DFT results

We ran r2SCAN+rVV10 on zb-Al0.67Sc0.33N:Y with Y on 12.5% of cation sites (fully relaxed Al26Sc16Y6N48 supercell, one special quasi-random structure) and found that its effective coordination number of N is 3.7 and its mean bond length of N is 1.986 Å.